DD-RSH-CAM gives a Mn dopant on an As site (Mn_As) in arsenic triselenide (C2/m, monoclinic) (4i site, CN = 6 (Se), mean d = 2.68 Å) (remark: this charge state isn't settled) a shortest Mn–Se bond length, q = -1 of 2.68 Å, a distance of the Mn atom from the lattice site, charge -1 of 0.11 Å, a shortest Mn–Se bond length, q = -3 of 2.66 Å and a distance of the Mn atom from the lattice site, charge -3 of 0.20 Å.